First-principles data

compound  symmetry  system  theory  result
In2Mg3Sn2  C2/m  Sn-119 Mossbauer data  DFT (r2SCAN)  δIS (Sn, rel. to CaSnO3 or SnO2) 2.15 mm/s; Sn Mössbauer ΔEQ -0.60 mm/s; Sn-site Vzz 7.19 ×10²¹ V/m²; η of the EFG at Sn 0.01
Cl8Np2Sn  C2/m  Sn-119 Mossbauer data  r2SCAN+rVV10  δIS (Sn, rel. to CaSnO3 or SnO2) 4.37 mm/s; Sn Mössbauer ΔEQ -0.70 mm/s; Sn-site Vzz 8.43 ×10²¹ V/m²; η of the EFG at Sn 0.09
SnSe5  C2/m  119Sn Mössbauer spectrum  r2SCAN+rVV10  δIS (Sn, rel. to CaSnO3 or SnO2) 1.37 mm/s; Sn Mössbauer ΔEQ 0.04 mm/s; Sn-site Vzz -0.50 ×10²¹ V/m²; η of the EFG at Sn 0.62
Cs2SnSe2S  C2/m  119Sn Mössbauer spectrum  r2SCAN+rVV10  δIS (Sn, rel. to CaSnO3 or SnO2) 1.43 mm/s; Sn Mössbauer ΔEQ 1.20 mm/s; Sn-site Vzz -12.9 ×10²¹ V/m²; η of the EFG at Sn 0.90
kesterite-type Cu2S4SnZn  -  Sn-119 Mossbauer data  DFT (r2SCAN)  δIS (Sn, rel. to CaSnO3 or SnO2) 1.63 mm/s; Sn Mössbauer ΔEQ 0.05 mm/s; Sn-site Vzz -0.64 ×10²¹ V/m²; η of the EFG at Sn 0.00
MnSe3Sn  P21/m  Sn-119 Mossbauer data  r2SCAN+rVV10  δIS (Sn, rel. to CaSnO3 or SnO2) 2.09 mm/s; Sn Mössbauer ΔEQ 0.33 mm/s; Sn-site Vzz -3.58 ×10²¹ V/m²; η of the EFG at Sn 0.89
BCa2Ir2Sn2  C2/m  Sn-119 Mossbauer data  DFT (r2SCAN)  δIS (Sn, rel. to CaSnO3 or SnO2) 1.79 mm/s; Sn Mössbauer ΔEQ -1.32 mm/s; Sn-site Vzz 14.7 ×10²¹ V/m²; η of the EFG at Sn 0.72
Al5Ca5Sn  P-6m2  Sn-119 Mossbauer data  DFT (r2SCAN)  δIS (Sn, rel. to CaSnO3 or SnO2) 1.95 mm/s; Sn Mössbauer ΔEQ -0.44 mm/s; Sn-site Vzz 5.26 ×10²¹ V/m²; η of the EFG at Sn 0.00
IrPt2Sn3Y3  P-62m  Sn-119 Mossbauer data  DFT (r2SCAN)  δIS (Sn, rel. to CaSnO3 or SnO2) 1.58 mm/s; Sn Mössbauer ΔEQ -0.63 mm/s; Sn-site Vzz 6.65 ×10²¹ V/m²; η of the EFG at Sn 0.95
kuramite Cu3S4Sn  -  Sn-119 Mossbauer data  DFT (r2SCAN)  δIS (Sn, rel. to CaSnO3 or SnO2) 1.67 mm/s; Sn Mössbauer ΔEQ 0.02 mm/s; Sn-site Vzz -0.20 ×10²¹ V/m²; η of the EFG at Sn 0.00
CuSn(BO3)2  P-1  119Sn Mössbauer spectrum  DFT (r2SCAN)  δIS (Sn, rel. to CaSnO3 or SnO2) 0.05 mm/s; Sn Mössbauer ΔEQ 0.80 mm/s; Sn-site Vzz -9.62 ×10²¹ V/m²; η of the EFG at Sn 0.15
LaAuSn  P63mc  119Sn Mössbauer spectrum  DFT (r2SCAN)  δIS (Sn, rel. to CaSnO3 or SnO2) 1.84 mm/s; Sn Mössbauer ΔEQ -0.19 mm/s; Sn-site Vzz 2.30 ×10²¹ V/m²; η of the EFG at Sn 0.00
C11H11ClN2Sn  P-1  119Sn Mössbauer spectrum  r2SCAN+rVV10  δIS (Sn, rel. to CaSnO3 or SnO2) 3.04 mm/s; Sn Mössbauer ΔEQ 2.48 mm/s; Sn-site Vzz -29.7 ×10²¹ V/m²; η of the EFG at Sn 0.19
CaGaPdSn  R3m  Sn-119 Mossbauer data  DFT (r2SCAN)  δIS (Sn, rel. to CaSnO3 or SnO2) 2.00 mm/s; Sn Mössbauer ΔEQ -0.09 mm/s; Sn-site Vzz 1.06 ×10²¹ V/m²; η of the EFG at Sn 0.00
La12Si6Sn  Im-3  Sn-119 Mossbauer data  DFT (r2SCAN)  δIS (Sn, rel. to CaSnO3 or SnO2) 1.78 mm/s; Sn Mössbauer ΔEQ 0.00 mm/s
YAgSnCl6  P-31c  119Sn Mössbauer spectrum  r2SCAN+rVV10  δIS (Sn, rel. to CaSnO3 or SnO2) 4.37 mm/s; Sn Mössbauer ΔEQ -0.04 mm/s; Sn-site Vzz 0.45 ×10²¹ V/m²; η of the EFG at Sn 0.00
Ru2GaSn  Fm-3m  119Sn Mössbauer spectrum  DFT (r2SCAN)  δIS (Sn, rel. to CaSnO3 or SnO2) 1.22 mm/s; Sn Mössbauer ΔEQ 0.00 mm/s
Sn3Ti5  P63/mcm  Sn-119 Mossbauer data  DFT (r2SCAN)  δIS (Sn, rel. to CaSnO3 or SnO2) 1.68 mm/s; Sn Mössbauer ΔEQ -1.05 mm/s; Sn-site Vzz 11.3 ×10²¹ V/m²; η of the EFG at Sn 0.88
LaRbSe3Sn  P21/m  Sn-119 Mossbauer data  r2SCAN+rVV10  δIS (Sn, rel. to CaSnO3 or SnO2) 2.86 mm/s; Sn Mössbauer ΔEQ 0.95 mm/s; Sn-site Vzz -11.4 ×10²¹ V/m²; η of the EFG at Sn 0.11
Cl12La7Sn  R-3  Sn-119 Mossbauer data  r2SCAN+rVV10  δIS (Sn, rel. to CaSnO3 or SnO2) 1.87 mm/s; Sn Mössbauer ΔEQ -0.43 mm/s; Sn-site Vzz 5.15 ×10²¹ V/m²; η of the EFG at Sn 0.00
Ba2Bi4In2Sn  C2/m  Sn-119 Mossbauer data  r2SCAN+rVV10  δIS (Sn, rel. to CaSnO3 or SnO2) 3.14 mm/s; Sn Mössbauer ΔEQ 0.87 mm/s; Sn-site Vzz -10.4 ×10²¹ V/m²; η of the EFG at Sn 0.25
Ca2GaSn  Amm2  Sn-119 Mossbauer data  DFT (r2SCAN)  δIS (Sn, rel. to CaSnO3 or SnO2) 1.86 mm/s; Sn Mössbauer ΔEQ 0.61 mm/s; Sn-site Vzz -6.46 ×10²¹ V/m²; η of the EFG at Sn 0.97
YMg2Au4Sn  R-3m  119Sn Mössbauer spectrum  DFT (r2SCAN)  δIS (Sn, rel. to CaSnO3 or SnO2) 2.22 mm/s; Sn Mössbauer ΔEQ -0.53 mm/s; Sn-site Vzz 6.40 ×10²¹ V/m²; η of the EFG at Sn 0.00
Ba2GePd6Sn  C2/m  Sn-119 Mossbauer data  DFT (r2SCAN)  δIS (Sn, rel. to CaSnO3 or SnO2) 1.68 mm/s; Sn Mössbauer ΔEQ 1.51 mm/s; Sn-site Vzz -18.2 ×10²¹ V/m²; η of the EFG at Sn 0.08